Simulation summary

* 2H-tantalum disulphide (0001): rev-vdW-DF2 surface energy per unit area 0.19 J m-2
* In$_{2}$CdCu$_{2}$Se$_{5}$ (20$\bar{1}$) [Cm]: r²SCAN+rVV10 surface energy per unit area 0.61 J m-2
* Zr4GaC2 [Cmcm], (130) surface: r²SCAN+rVV10 surface energy per unit area 2.02 J m-2
* Ge$_{3}$TeSe$_{2}$ (10$\bar{1}$1) [P3m1]: r2SCAN surface energy per unit area 0.32 J m-2
* HgGdRbS$_{3}$ (110) [Cmcm]: r²SCAN+rVV10 surface energy per unit area 0.53 J m-2
* Sb2OF8 [P2/c], (11-1) surface: r²SCAN+rVV10 surface energy per unit area 0.19 J m-2
* full-Heusler GaNbNi$_{2}$ (110), no spin: r²SCAN+rVV10 surface energy per unit area 2.29 J m-2
* PtAs (11$\bar{2}$1) [P6$_{3}$/mmc]: r2SCAN surface energy per unit area 0.60 J m-2
* PtOsSc$_{2}$ (311) [Fm$\bar{3}$m]: r2SCAN surface energy per unit area 2.26 J m-2
* WCdMg$_{2}$O$_{6}$ (10$\bar{1}$4) [R3]: r2SCAN surface energy per unit area 1.00 J m-2
* Ag4TeSe2 [P1], (10-1) surface: r²SCAN+rVV10 surface energy per unit area 0.50 J m-2
* NbReSi [P-62m], (20-21) surface: r2SCAN surface energy per unit area 2.36 J m-2